DFT results

formula  space group  system  method  density of states N(E) averaged over approximately E_F ± 0.2 eV [states/eV per atom]
rhombohedral BaMg2Ag2Ga2  #166  (10-11)-oriented surface, 3.9 Å slab  r2SCAN meta-GGA  0.542